HSE06@PBE predicts that a LiAgF2(110) slab [I-42d] (film thickness 5.5 Å) has an electron affinity of 3.65 eV.
GGA-PBE predicts that a R8 elemental silicon(10-10) slab (H-passivated thin film, t = 6.1 Å) has an electron affinity of 3.58 eV.
PBE+D3(BJ) gives a 2D sheet of gallium monosulfide [P6_3mc] (2L) an electron affinity of 3.91 eV.
PBE+D2 gives a cadmium metavanadate(010) slab [C2/m] (film thickness 5.4 Å) an electron affinity of 4.87 eV.
HSE03 gives a 2H-germanium(10-10) slab (H-passivated thin film, t = 13.8 Å) an electron affinity of 3.50 eV.
HSE predicts that the (10-10) surface of wurtzite MgO [P63mc] (17.2 Å film) has an electron affinity of 2.15 eV. In the lab, MgO (Fm-3m) shows an electron affinity of 1 eV.
rVV10 predicts that a 2D sheet of gold monoiodide [P4_2/ncm] (2L) has an electron affinity of 3.49 eV.
GGA-PBE gives a ScCuTe2(11-20) slab [P3m1] (film thickness 4.2 Å) an electron affinity of 4.00 eV.
HSE06@PBE gives the (11-20) surface of NaNCO [R3m] (3.5 Å film) an electron affinity of 1.41 eV.
r²SCAN+rVV10 predicts that a 2D sheet of InGaS2 [P-3m1] (2L) has an electron affinity of 4.49 eV.
GGA-PBEsol gives a neutral Se-on-Ge antisite (next to 2 S and 1 Se) in a sheet of Ge2SSe (32-atom cell) (remark: doubtful) an electron affinity of 3.89 eV.
GGA-PBEsol predicts that the (0001) surface of rhombohedral Bi [R-3m] (3.9 Å film) has an electron affinity of 4.22 eV.